Calculations on Tl4SnS4(40-3) [C2/m, monoclinic] with r2SCAN+rVV10 yield a surface energy of 0.27 J/m2.

With r2SCAN+rVV10, we obtain for the (215) surface of Cr2Mn3 [I4/mmm] a surface energy of 2.28 J/m2.

Calculations on LiHgIn3Bi4(100) [P-43m, cubic] with r2SCAN+rVV10 yield a surface energy of 0.48 J/m2.

Calculations on MoAl12(110) [Im-3, cubic] with r2SCAN yield a surface energy of 1.18 J/m2.

With r2SCAN, we obtain for ZnPtS2(001) [P42/mmc, tetragonal] a surface energy of 0.71 J/m2.

Calculations on the (21-30) surface of Zr6MnTe2 [P-62m] with r2SCAN yield a surface energy of 1.26 J/m2.

With r2SCAN, we obtain for Fe2Co4AlGe(01-18) [R-3m, rhombohedral] a surface energy of 2.34 J/m2.

With r2SCAN, we obtain for CaLu2(NO3)8(123) [I-4, tetragonal] (remark: perhaps lowered by a distortion) a surface energy of 0.14 J/m2.

Calculations on Fe3As(11-20) [P63/mmc, hexagonal] with r2SCAN yield a surface energy of 1.32 J/m2.

With r2SCAN, we obtain for Mn3Fe(211) [P4/mmm, tetragonal] a surface energy of 2.15 J/m2.

Calculations on In3SnGeBiAs2(11-20) [R3m, rhombohedral] with r2SCAN yield a surface energy of 0.50 J/m2.

Calculations on Cs2Hg3Sn2(321) [I213, cubic] with r2SCAN (remark: perhaps lowered by a distortion) yield a surface energy of 0.27 J/m2.

With r2SCAN+rVV10, we obtain for Ga4Bi3As(110) [P-43m, cubic] a surface energy of 0.54 J/m2.

With r2SCAN, we obtain for Ti2Mn3Al(21-30) [P63/mmc, hexagonal] a surface energy of 2.08 J/m2.

Calculations on MnPt2(105) [I4/mmm, tetragonal] with r2SCAN yield a surface energy of 1.78 J/m2.

With r2SCAN, we obtain for ordered Ta0.125Nb0.875Mn2Sn(311) [F-43m, cubic] a surface energy of 1.44 J/m2.

Calculations on the (100) surface of Cr6Co3NiSi2C2 [Pmm2] with r2SCAN yield a surface energy of 1.87 J/m2.

Calculations on ThMn4Al8(001) [I4/mmm, tetragonal] with r2SCAN yield a surface energy of 1.66 J/m2.

With PBEsol, we obtain for Ca6CoPd8Si3(110) [C2/m, monoclinic] (spin-restricted) a surface energy of 1.14 J/m2.

With r2SCAN+rVV10, we obtain for In5SnBi3(310) [P-43m, cubic] a surface energy of 0.53 J/m2.

With r2SCAN+rVV10, we obtain for the (110) surface of Pb4OSe3 [Pm-3m] (remark: perhaps lowered by a distortion) a surface energy of 0.23 J/m2.

With r2SCAN, we obtain for paramontroseite VO2(101) a surface energy of 0.53 J/m2.

With r2SCAN, we obtain for tetragonal WSi2(001) a surface energy of 2.68 J/m2.

With r2SCAN, we obtain for CuAsTe(100) [Pnma, orthorhombic] a surface energy of 0.35 J/m2.